a Ga dangling bond (backed by three N) with Zn in place of the Ga near the interface of SiO2 on the polar faces of GaN (0.7 Å into the GaN from interface 1, the Ga face, (0001), of GaN against SiO2) was studied in r2SCAN (remark: one site in one model; not checked against measurements), where its passivation reaction energy (negative if exothermic) exchanging atoms with hcp Zn and α-Ga (Fermi level at mid-gap of GaN) equals 0.52 eV.